| compound | case | theory | remark | average length of the stretching bonds [angstrom] |
|---|---|---|---|---|
| (101) surface of α-cristobalite SiO2 with 4.9 Q³ silanols/nm² | band of the O-H stretch of OH bonded to Hf and Si (one mode per cell) at the reacting site after the step O-Hf(NEtMe)(OH)2* + H2O → O-Hf(OH)3* + HNEtMe (earlier: Hf(NEtMe)4 binds at O-H and loses NEtMe as HNEtMe, then H2O replaces the grafted group's NEtMe with OH, releasing HNEtMe (twice)), slab model with a cell area of 1.6 nm² | rev-vdW-DF2 | the product may have lower forms | 0.979 |